{"compound": "Sn3Cu12Sb", "space_group": "Pmm2", "method": "r2SCAN", "longest Cu bond length in the first coordination shell [Å]": 3.049}
{"compound": "eta2-CuAl", "system": "+0.8% [100] uniaxial strain", "method": "PBEsol", "longest Cu bond length in the first coordination shell [Å]": 2.754, "average strain perpendicular to the loading direction [%]": -0.181}
{"compound": "FeCu2SiTe4", "space_group": "Fmm2", "system": "+0.8% isotropic strain within the (001) plane", "method": "PBEsol", "longest Cu bond length in the first coordination shell [Å]": 2.535, "strain perpendicular to the (001) plane [%]": -0.953}
{"compound": "LiCuMn2O4", "space_group": "P-1", "system": "-1.2% biaxial strain in the (001) plane", "method": "PBE", "longest Cu bond length in the first coordination shell [Å]": 1.820, "strain perpendicular to the (001) plane [%]": 0.455}
{"compound": "CuAgZr4", "space_group": "C2/m", "system": "+1.5% isotropic strain within the (010) plane", "method": "r2SCAN", "longest Cu bond length in the first coordination shell [Å]": 3.313, "strain perpendicular to the (010) plane [%]": -1.323}
{"compound": "CuSbCl2I2", "space_group": "P3m1", "system": "under 1 GPa", "method": "PBE+D3(BJ)", "remark": "doubtful", "longest Cu bond length in the first coordination shell [Å]": 2.766}
{"compound": "Cu2Au3Pd2Si3", "space_group": "P2/m", "system": "+0.8% [010] uniaxial strain", "method": "PBEsol", "longest Cu bond length in the first coordination shell [Å]": 2.860, "average strain perpendicular to the loading direction [%]": -0.367}
{"compound": "CuTi", "space_group": "Amm2", "system": "-1% [100] uniaxial strain", "method": "r2SCAN", "longest Cu bond length in the first coordination shell [Å]": 2.861, "average strain perpendicular to the loading direction [%]": 0.324}
{"compound": "Co2CuO2S2", "space_group": "Imma", "system": "-0.5% [001] uniaxial strain", "method": "PBEsol", "longest Cu bond length in the first coordination shell [Å]": 2.232, "average strain perpendicular to the loading direction [%]": 0.203}
{"compound": "Co5Cu3", "space_group": "Fmm2", "system": "-1% biaxial strain in the (010) plane", "method": "PBEsol", "longest Cu bond length in the first coordination shell [Å]": 2.517, "strain perpendicular to the (010) plane [%]": 0.630}
{"compound": "BiMn2CuSe4", "space_group": "Cm", "system": "-2% [010] uniaxial strain", "method": "PBEsol", "longest Cu bond length in the first coordination shell [Å]": 2.427, "average strain perpendicular to the loading direction [%]": 0.697}
{"compound": "Zn4CuMn3", "space_group": "Cmmm", "method": "PBEsol", "longest Cu bond length in the first coordination shell [Å]": 2.730}
{"compound": "Hf2NiCu", "space_group": "Amm2", "system": "+1% biaxial strain in the (001) plane", "method": "PBEsol", "longest Cu bond length in the first coordination shell [Å]": 2.707}
{"compound": "Al3CuAg", "space_group": "Cm", "system": "+0.8% [100] uniaxial strain", "method": "r2SCAN", "longest Cu bond length in the first coordination shell [Å]": 2.924, "average strain perpendicular to the loading direction [%]": -0.306}
{"compound": "Ni2AgCu3", "space_group": "Pm", "system": "+2.4% biaxial strain in the (001) plane", "method": "PBEsol", "longest Cu bond length in the first coordination shell [Å]": 2.678, "strain perpendicular to the (001) plane [%]": -1.832}
{"compound": "Cu2NiCo2", "space_group": "Imm2", "method": "PBEsol", "longest Cu bond length in the first coordination shell [Å]": 2.506}
{"compound": "AlCuNb2", "space_group": "Pmmm", "system": "+2% isotropic strain within the (001) plane", "method": "r2SCAN", "longest Cu bond length in the first coordination shell [Å]": 2.891, "strain perpendicular to the (001) plane [%]": -1.839}
{"compound": "Cu4AuPd3", "space_group": "Pmm2", "system": "-2% [001] uniaxial strain", "method": "PBEsol", "longest Cu bond length in the first coordination shell [Å]": 2.718}
{"compound": "In4Cu", "space_group": "C2/m", "system": "under 6 GPa", "method": "PBEsol", "longest Cu bond length in the first coordination shell [Å]": 2.662, "volumetric strain [%]": -8.813}
{"compound": "SnCuAg2", "space_group": "Pmn21", "system": "+0.8% isotropic strain within the (100) plane", "method": "PBEsol", "longest Cu bond length in the first coordination shell [Å]": 2.967, "strain perpendicular to the (100) plane [%]": -0.953}
{"compound": "CuGeO2", "space_group": "Cmc21", "system": "-3% biaxial strain in the (001) plane", "method": "PBE", "longest Cu bond length in the first coordination shell [Å]": 2.074, "strain perpendicular to the (001) plane [%]": 1.573}
{"compound": "Cu2Co3", "space_group": "Immm", "system": "-0.8% [100] uniaxial strain", "method": "LDA", "longest Cu bond length in the first coordination shell [Å]": 2.469, "average strain perpendicular to the loading direction [%]": 0.263}
{"compound": "Cu5Sn2Te7", "space_group": "C2", "system": "-2% [001] uniaxial strain", "method": "PBEsol", "longest Cu bond length in the first coordination shell [Å]": 2.539, "average strain perpendicular to the loading direction [%]": 0.764}
{"compound": "Cu2SrBaO4", "space_group": "Amm2", "system": "-0.8% [100] uniaxial strain", "method": "PBE", "longest Cu bond length in the first coordination shell [Å]": 2.019, "average strain perpendicular to the loading direction [%]": 0.198}
{"compound": "Al6CuNi3Co2", "space_group": "Cm", "system": "-1.5% [001] uniaxial strain", "method": "PBE", "longest Cu bond length in the first coordination shell [Å]": 2.942, "average strain perpendicular to the loading direction [%]": 0.438}
{"compound": "Sn2Cu3Ag3", "space_group": "Amm2", "system": "-2% isotropic strain within the (010) plane", "method": "PBE", "longest Cu bond length in the first coordination shell [Å]": 3.414, "strain perpendicular to the (010) plane [%]": 3.054}
{"compound": "CuBe3", "space_group": "C2/m", "system": "-2% isotropic strain within the (010) plane", "method": "LDA", "longest Cu bond length in the first coordination shell [Å]": 2.730, "strain perpendicular to the (010) plane [%]": 2.739}
{"compound": "Sn2Zn3Cu", "space_group": "Pmm2", "system": "+1.5% isotropic strain within the (100) plane", "method": "PBEsol", "longest Cu bond length in the first coordination shell [Å]": 2.880, "strain perpendicular to the (100) plane [%]": -0.786}
{"compound": "SnCu2Ag", "space_group": "Pmn21", "system": "+0.5% isotropic strain within the (001) plane", "method": "PBEsol", "longest Cu bond length in the first coordination shell [Å]": 3.081, "strain perpendicular to the (001) plane [%]": -0.508}
{"compound": "BaCuF4", "space_group": "Cmc21", "system": "+1.5% biaxial strain in the (001) plane", "method": "PBE", "longest Cu bond length in the first coordination shell [Å]": 2.183, "strain perpendicular to the (001) plane [%]": -1.780}
{"compound": "AgCuAl2", "space_group": "P2/m", "system": "-1.2% biaxial strain in the (001) plane", "method": "PBE", "longest Cu bond length in the first coordination shell [Å]": 2.868, "strain perpendicular to the (001) plane [%]": 1.486}
{"compound": "CuAgS", "space_group": "Cmcm", "system": "-1.2% [100] uniaxial strain", "method": "r2SCAN", "longest Cu bond length in the first coordination shell [Å]": 2.267, "average strain perpendicular to the loading direction [%]": 0.611}